First-principles data

Within r2SCAN+rVV10, a shorted capacitor of polar (Pca21) Hf0.5Zr0.5O2 (001) on Ti-ended TiN(111) and under Ta(110) (8 cation planes thick, ordered alloy, rock-salt TiN and bcc Ta strained to fit the film, abrupt single-domain model, polarization counted from cubic fluorite, polarized away from the top interface, planes counted from the interface that the polarization points away from) (remark: not checked against measurements; the film became distorted at an interface) is found to have a mean cation Bader charge in cation plane 1 of 2.34 e, a mean cation Bader charge in cation plane 2 of 2.67 e, a mean cation Bader charge in cation plane 3 of 2.67 e, a mean cation Bader charge in cation plane 4 of 2.67 e, a mean cation Bader charge in cation plane 5 of 2.67 e and a mean cation Bader charge in cation plane 6 of 2.64 e.
Within transition-state theory on ωB97M-V//r2SCAN+rVV10, the reaction O-Ni(C5H5)* + H2S → O-Ni(SH)* + CpH (co-reactant's ligand exchange; following O-H* + NiCp2 → O-Ni(C5H5)* + CpH; the grafted Ni is bonded to one O of the surface) on α-cristobalite SiO2(101) with 4.9 single Si-OH groups per nm² (1.63 nm² slab cell) (remark: r2SCAN+rVV10 missed its lab check on barriers; a spin crossing wasn't calculated) is found to have a log10 of the rate constant of crossing the barrier in s⁻¹ (from the adsorbed state, 300 °C) of -0.1 and a log10 of the rate constant of crossing the barrier in s⁻¹ (from the adsorbed state, 400 °C) of 1.8.
the aqueous cleavage of the Si-O bond of SiF3-OAl(OH)3⁻ (a cluster model of a silicate of Al) by water (associative pathway in pure water, 3 extra explicit H2O) was studied in ωB97M-V/C-PCM//B3LYP-D4 (remark: this method missed its lab check; the metal has fewer neighbors than in many solids, so may react far more easily than its film; the metal may hold too few waters; forms with a further bridge, which can be much lower, were left out), where its Gibbs energy barrier at 25 °C (largest rise from the reactants or any minimum reached first) equals 48.2 kJ/mol and its log10 of the Eyring rate per bond in s⁻¹ (25 °C, in pure water) equals 4.3.
the gas-phase dissociation SeMePh⁻ (in loosely held pieces) → SePh⁻ + CH3 was studied in ωB97M-V//ωB97X-D3(BJ) (remark: not checked against measurements; the ion is at best metastable), where its dissociation energy at 0 K equals 0.09 eV.
Within r2SCAN+rVV10, a C atom (in C5H8N2; bonded to 2 N, and to O of the surface) of reacted 1,3-dimethylimidazol-2-ylidene (turned into C5H8N2O (with O from the slab, with no bond to the surface)) on bare Cu2O(111) (coverage 0.81 per nm²) (remark: another termination may be more stable; the surface is metastable, as it has a lower form; includes a rearrangement of the slab; other products may be lower) is found to have a bond length C-N of 1.36 Å, a bond length C-O (to the surface) of 1.26 Å and a height above the adsorbate-free surface's top heavy atom of 1.9 Å.
Substitutional tantalum on the gallium site in zinc-blende GaAs (spin state with total moment 1 μB for defect charge +1 and 2 μB for defect charge 0) was studied in DFT-r2SCAN (remark: this method missed its lab check), where its transition level above valence band (+1/0) equals 0.37 eV and its transition level below conduction band (+1/0) equals 0.59 eV.
Within DFT-HSE06, wurtzite Zn0.67Mg0.33O with Se on 4.17% of the anion sites (stress-free, one quasi-random Zn32Mg16O46Se2 cell) (remark: not checked against measurements) is found to have an electromechanical coupling kt² of 11.2 %.
Within HISS, a silicon vacancy (V_Si) in the vicinity of the Si(001)-HfO2 interface (3.0 Å into the Si from interface 2, the lower (001) face of Si against HfO2, at a site bonded to 4 Si, Fermi level at the VBM of Si, against Si) (remark: one site in one model; not converged with the cell's size; not checked against measurements) is found to have a formation energy (charge +2) of 3.46 eV.
the reaction Cu(acac)2* → Cu(CH3C(O)CHC(CH2)O)(acac)* + H* on Al/Cu-terminated η2-CuAl(001) (axes b < c < a) (acac: acetylacetonate) was studied in optB88-vdW//rev-vdW-DF2 (remark: the same calculation in rev-vdW-DF2 missed its lab check; it probably has a faster way to split), where its activation barrier from the adsorbed reactant equals 0.64 eV and its energy of the transition state relative to the gas-phase reactant equals -4.06 eV.
Within DD-PBE0 on HSE06 geometries, Bi on Sn's site in rutile SnO2 (P42/mnm) (charge 0, spin 1/2, about D2h symmetry, nucleus: Bi with 6 O at 2.16 to 2.18 Å, part of the defect and with the most spin) is found to have a net spin on the atom (in its Voronoi cell) of 0.221 electrons.
Within r2SCAN on HSE06 geometries, Ir on Al's site in wurtzite AlN (P63mc) (charge 0, spin 1, about C3v symmetry, nucleus: Ir with 4 N at 2.06 to 2.07 Å, part of the defect and with the most spin) is found to have a net spin on the atom (in its Voronoi cell) of 1.186 electrons.
substitutional tin on an tungsten site in a-W39Si23N38 (sample mean, one value per site) was studied in DFT-r2SCAN (remark: a learned potential made the glass), where its Bader charge of Sn equals 0.61 e, its Bader volume of Sn equals 17.3 Å³, its magnetic moment of Sn equals 0 μB and its distance from Sn to its nearest atom equals 2.27 Å.